Bis(ethylcyclopentadienyl)ruthenium adsorbed on bare (10-10) face of ruthenium (0.92 nm² cell, gas at 10 Pa) was studied in transition-state theory on r2SCAN+rVV10 (remark: crowded by its periodic images; its electronic state is in doubt; r2SCAN+rVV10's magnetism here may be an artefact; the adsorbed molecule has a nearly broken bond), where its log10 of the equilibrium fractional coverage by the intact molecule, ignoring reactions (250 °C) equals 0.0.
Within transition-state theory on optB88-vdW//r2SCAN+rVV10, the reaction O-H* + MoO2Cl2 → O-MoO2Cl* + HCl at a full inhibitor layer of ethanol (bound by EtOH + OH* → C2H5O* + H2O; 3.4 per nm²) on amorphous MoO3 surface bearing 4.1 OH groups per square nanometer, a model of the native oxide on Mo metal (1.46 nm² cell, gas at 10 Pa) (remark: not checked against measurements; from a constrained structure, not a true saddle; one patch of a glass that a learned potential made; the separated products may be too high; with estimated vibrations) is found to have a log10 of the net rate per site in s⁻¹, ignoring competing reactions (250 °C) of -1.2, a log10 of the net rate per site in s⁻¹, ignoring competing reactions (400 °C) of -1.2 and a log10 of the net rate per site in s⁻¹, ignoring competing reactions (550 °C) of -1.1.
Within transition-state theory on r2SCAN+rVV10, TaCl5 adsorbed on a full inhibitor layer of butanethiol (bound by BuSH → C4H9S* + ½ H2; 6.1 per nm²) on bare (110) face of tungsten (1.48 nm² cell) (remark: not checked against measurements; with estimated vibrations) is found to have a Arrhenius activation energy of molecular desorption (400 °C) of 0.54 eV, a log10 of the prefactor of molecular desorption in s⁻¹ (400 °C) of 16.7, a log10 of the rate constant of molecular desorption in s⁻¹ (250 °C) of 11.4 and a log10 of the rate constant of molecular desorption in s⁻¹ (400 °C) of 12.6.
Within transition-state theory on HSE06-D3(BJ)//r2SCAN+rVV10, the reaction [C4H9S]* + MoCl5 → Cl* + [C4H9S]MoCl4 at a full inhibitor layer of butanethiol (bound by BuSH + NH2* → C4H9S* + NH3; 3.4 per nm²), less one molecule per cell, on Si(100)-(2×1), with one NH2 and one H on each dimer, and every NH2 on the same side of the row (1.18 nm² cell, gas at 10 Pa) (remark: not checked against measurements; an unconfirmed saddle; with estimated vibrations) is found to have a log10 of the rate constant of the reaction from the adsorbed state in s⁻¹ (400 °C) of 5.1.
Within rev-vdW-DF2//r2SCAN+rVV10, the reaction SiC3H9* + Cl* → SiC2H6Cl* + CH3* at a full inhibitor layer of chlorotrimethylsilane (bound by SiMe3Cl → SiC3H9* + Cl*; 2.2 per nm²) on bare TiN(100) (1.78 nm² cell) (remark: r2SCAN+rVV10 missed its lab check on layers' densities and losses; the products may lie far above their lowest places) is found to have a reaction energy (to the adsorbed products) of 0.53 eV.
The reaction C6H12BO3* + H* → C6H13BO3 at a full inhibitor layer of pinacolborane (bound by HBpin + H* → BC6H12O2* + H2; 2.7 per nm²) on amorphous Al2O3 surface bearing 7.2 OH groups per nm² (1.11 nm² cell) was studied in transition-state theory on rev-vdW-DF2//r2SCAN+rVV10 (remark: r2SCAN+rVV10 missed its lab check on layers' densities and losses; one patch of a glass that a learned potential made; the slab has a lower form), where its log10 of the net rate per site in s⁻¹, ignoring competing reactions (150 °C) equals 4.9, its log10 of the net rate per site in s⁻¹, ignoring competing reactions (250 °C) equals 7.4, its log10 of the net rate per site in s⁻¹, ignoring competing reactions (350 °C) equals 8.7 and its log10 of the net rate per site in s⁻¹, ignoring competing reactions (450 °C) equals 9.3.
The reaction O-H* + HfCp(OMe)3 → O-Hf(OMe)3* + CpH (HfCp(OMe)3 = (cyclopentadienyl)trimethoxohafnium) at a full inhibitor layer of acetic acid (bound by AcOH + OH* → C2H3O2* + H2O; 6.7 per nm²), less one molecule per cell, on amorphous HfO2 with 6.7 OH per nm² (1.19 nm² cell) was studied in HSE06-D3(BJ)//r2SCAN+rVV10 (remark: not checked against measurements; a surface atom is drawn up, over an unknown barrier; one patch of a glass that a learned potential made), where its reaction energy (from the separated reactants to the adsorbed products) equals -0.46 eV and its reaction energy (from the separated reactants to the separated products) equals -0.28 eV.
Within optB88-vdW//r2SCAN+rVV10, the reaction Si3H8 → SiH(SiH3)2* + H* on clean Si0.5Ge0.5(100)-p(2×2) with buckled dimers (1.22 nm² cell) (remark: r2SCAN+rVV10 missed its lab check on barriers; a lower path may exist; one random arrangement of the alloy) is found to have an activation barrier (from the adsorbed state) of 0.43 eV and a transition-state energy (relative to the separated reactants) of -0.40 eV.
The reaction N-H* + HfCl4 → N-HfCl3* + HCl at a full inhibitor layer of phenol (bound by phenol → C6H5O* + H*; 1.7 per nm²) on NH2/NH-terminated amorphous Si3N4 (4.3 NH2/nm², 4.3 NH/nm²) (1.16 nm² cell, gas at 10 Pa) was studied in transition-state theory on HSE06-D3(BJ)//r2SCAN+rVV10 (remark: not checked against measurements; its edge-sharing tetrahedra may be unusually reactive; one patch of a glass that a learned potential made; the slab has a lower form; with estimated vibrations), where its Arrhenius activation energy of the reaction from the adsorbed state (250 °C) equals 0.60 eV, its log10 of the rate constant of the reaction from the adsorbed state in s⁻¹ (250 °C) equals 7.3, its log10 of the reverse rate constant in s⁻¹ (250 °C) equals 5.5, its Arrhenius activation energy of desorption of the gaseous product (250 °C) equals 1.07 eV, its log10 of the rate constant of desorption of the gaseous product in s⁻¹ (250 °C) equals 5.5 and its log10 of the reaction probability per collision (250 °C) equals 0.0.
The reaction O-H* + HfCl4 → O-HfCl3* + HCl at a full inhibitor layer of trimethoxy(propyl)silane (bound by Si(nPr)(OMe)3 + H* → SiC5H13O2* + CH4O; 2.0 per nm²), less one molecule per cell, on amorphous WO3 with an OH density of 4.1 nm⁻², as a model of native W oxide (1.46 nm² cell, gas at 10 Pa) was studied in transition-state theory on rev-vdW-DF2//r2SCAN+rVV10 (remark: not checked against measurements; an unconfirmed saddle; one patch of a glass that a learned potential made; with estimated vibrations), where its Arrhenius activation energy of the reaction from the adsorbed state (250 °C) equals 1.28 eV, its log10 of the rate constant of the reaction from the adsorbed state in s⁻¹ (250 °C) equals 0.8 and its log10 of the reaction probability per collision (250 °C) equals -4.5.
RuO4 adsorbed on α-cristobalite SiO2(101) with 4.9 Cl per nm² (1.63 nm² cell) was studied in r2SCAN+rVV10 (remark: not checked against measurements), where its molecular adsorption energy (negative if bound) equals -0.40 eV.
Within optB88-vdW//r2SCAN+rVV10, the reaction MoCl5 → MoCl5* (between the inhibitors) at a full inhibitor layer of butanethiol (bound by BuSH → C4H9S* + ½ H2; 5.9 per nm²), less one molecule per cell, on bare Cu(100) (1.01 nm² cell) (remark: not checked against measurements; the inhibitors move aside, over an unknown barrier; the reference layer relaxed to a lower form; the top may be a constrained point on the way into the layer) is found to have a transition-state energy (relative to the separated reactants) of -1.36 eV.
Within transition-state theory on r2SCAN+rVV10, the reaction Si-H* + HfCp(NMe2)3 → Si-NMe2* + HfH(C5H5)(NMe2)2 (HfCp(NMe2)3 = (cyclopentadienyl)tris(dimethylamido)hafnium) on (0001) face of 4H-SiC with a single hydrogen atom on every outermost silicon (0.98 nm² cell, gas at 10 Pa) (remark: this method missed its lab check on sticking probabilities; on the hexagonally stacked one of this polytype's two terraces; with estimated vibrations) is found to have a log10 of the net rate per site in s⁻¹, ignoring competing reactions (150 °C) of -31.7, a log10 of the net rate per site in s⁻¹, ignoring competing reactions (250 °C) of -26.5, a log10 of the net rate per site in s⁻¹, ignoring competing reactions (350 °C) of -22.9 and a log10 of the net rate per site in s⁻¹, ignoring competing reactions (450 °C) of -20.3.
Within transition-state theory on rev-vdW-DF2//r2SCAN+rVV10, the reaction [C2H5S]* + Mo(CO)6 → [C2H5S]Mo(CO)5* + CO at a full inhibitor layer of diethyl sulfide (bound by Et2S → C2H5S* + C2H5*; 2.6 per nm²) on bare Mo(110) (1.54 nm² cell, gas at 10 Pa) (remark: not checked against measurements; from a constrained structure, not a true saddle; with estimated vibrations) is found to have a log10 of the net rate per site in s⁻¹, ignoring competing reactions (150 °C) of -11.0, a log10 of the net rate per site in s⁻¹, ignoring competing reactions (250 °C) of -9.2 and a log10 of the net rate per site in s⁻¹, ignoring competing reactions (350 °C) of -8.2.